DFT results

With DFT (PBEsol), we obtain for trigonal Ga3NP2 (space group P3m1, no. 156) a lowest optical phonon at the zone centre (negative if imaginary) of 69.97 cm⁻¹.